tetragonal MgSc2Fe [P4/mmm], (110) slab, 11.0 Å thick layer | HSE06 | density of states within about 0.2 eV of the Fermi energy 0.517 states/eV per atom
NbCu2 [I4/mmm], (100) surface, 6.8 Å film | GGA-PBEsol | density of states within about 0.2 eV of the Fermi energy 0.803 states/eV per atom
hexagonal Mg6Y2Zr [P6/mmm] | LDA | density of states within about 0.2 eV of the Fermi energy 0.966 states/eV per atom
trigonal PtNiAgAl3 [P3m1] | EV93 (remark: doubtful) | density of states within about 0.2 eV of the Fermi energy 0.375 states/eV per atom